Rb2MnSe4 in I-42d by r2SCAN meta-GGA => density 3.79 g/cm3, signed distance to the hull of all other phases (positive above) 56 meV per atom, cohesive energy 3.05 eV per atom
Rb4SnSbI3 in P3m1 by r²SCAN+rVV10 => formation energy -1.24 eV per atom
MoFeAl4 in P6_422 by r2SCAN meta-GGA => magnetic moment per atom 0.34 Bohr magnetons per atom
cubic perovskite CsCaCl3 in Pm-3m by HSE06 hybrid DFT => theoretical band-gap energy 6.76 eV
MnAlF5 in Cmcm by r²SCAN+U+rVV10 => theoretical band-gap energy 4.80 eV
ordered Ba0.5Sr0.5F2 in P4/mmm by r2SCAN meta-GGA => formation energy -4.20 eV per atom
FeAlF5 in Immm by r²SCAN+U => theoretical band-gap energy 3.81 eV
Li5FeN2 in P6/mmm by r2SCAN meta-GGA => density 2.24 g/cm3, signed distance to the hull of all other phases (positive above) 23 meV per atom, cohesive energy 3.18 eV per atom, N(EF) 0.06 per eV per atom
EuRh5InAs2 in P4/mmm by r2SCAN meta-GGA => bulk modulus 139 GPa
TiMo2B6 in R-3m by r2SCAN meta-GGA => bulk modulus 293 GPa
Mo(OH)3 in P-1 by r²SCAN+rVV10 => maximum local moment m_max 1.10 μB, saturation magnetisation μ_0M_s 0.00 T, min(E_non-FM) − EFM -116 meV per magnetic atom
HgNpO4 in Cmmm by r2SCAN meta-GGA => volume 15.4 Å³/atom